First-principles data

| Crystal | Symmetry | System | Method | Remark | Result |
|---|---|---|---|---|---|
| CrIr3 | Pm-3m, cubic | +0.75% shear, axes [110] and [001] | GGA-PBEsol | - | magnetic moment 0.28 μB per atom |
| V6Ga2C | I4/mmm, tetragonal | - | GGA-PBEsol | doubtful: the cell's symmetry or starting geometry may have kept it from a lower structure | density of states within about 0.2 eV of the Fermi level 0.841 states/eV per atom |
| CaRhO6Br | P312 | -2.4% biaxial strain in the (0001) plane | r²SCAN | - | theoretical band gap 1.04 eV |
| magnesium metaborate (MgB2O4) | I4/m, tetragonal | - | mTASK | - | electron effective mass 0.58 electron masses |
| antifluorite rubidium oxide | - | - | sX-LDA | - | theoretical band gap 2.28 eV |
| Hf7Co6 | R-3m | on the lattice of Nb7Co6 | GGA-PBEsol | - | theoretical band gap 0.00 eV |
| strontium sulfide (SrS) | Pm-3m, cubic | under 1.5 GPa pressure | v2-sregTM | - | electron effective mass 0.36 electron masses |
| Mn5Fe2Co7 | P4/mmm, tetragonal | - | r²SCAN | - | magnetic moment 2.16 μB per atom |